First-principles data

At the HSE06+D3(BJ) level, an ultrathin sheet of SbAt3 (R-3) (thickness of 3 layers) shows a mean electron effective mass of 0.23 electron masses. At the HSE level, Pb2SiGeO6 (Fm-3m) shows a mean electron effective mass of 0.25 electron masses. At the HLE17 level, Mg4AsSe2I (I-4) shows a mean electron effective mass of 0.23 electron masses. At the HSE level, SnZnSSe (P3m1) shows a mean electron effective mass of 0.55 electron masses. According to HSE, ordered Cd0.75Hg0.25S (Amm2) has a mean electron effective mass of 0.14 electron masses. According to HISS, an ultrathin sheet of ScInS3 (Cmc21) (thickness of 2 layers) has a mean electron effective mass of 0.65 electron masses. At the HISS level, an ultrathin sheet of CaSn2S5 (Pmmn) (thickness of 2 layers) shows a mean electron effective mass of 0.29 electron masses. At the r²SCAN level, B4Si4Ge4As3P (P2) (remark: doubtful: the gap is so narrow that the bands may be inverted) shows a mean electron effective mass of 0.32 electron masses.